First-principles data

compound & system & theory & remark & result \\
\hline
paratellurite (tellurium dioxide) & substitutional As impurity at the Te site & r2SCAN with HSE06 band edges & this method missed its lab check & most positive stable charge state 1 e; lowest stable net charge -1 e \\
2L MoSe$_2$ (R-type, midpoint of the AbA BcB → AbA CaC path) & stacking read from the bottom up, capitals denote anions, perpendicular displacement field D/ε0, positive from bottom to top, ions clamped & rev-vdW-DF2 & not checked against measurements & stacking energy relative to AbA BcB in an external electric field of 2 V/nm 16.80 meV per unit cell \\